Calculated properties

With rev-vdW-DF2, we obtain for the saddle point for H migration into the W(100) surface (hydrogen coverage 1.2 nm⁻², connecting the most favorable sites on the surface and at most 2.15 Å beneath it) a ν⊥(H) (lower of two modes perpendicular to the path, fixed host) of 1517 1/cm and a H vib. freq. (fixed host, higher of 2 modes ⊥ to path) of 1767 1/cm.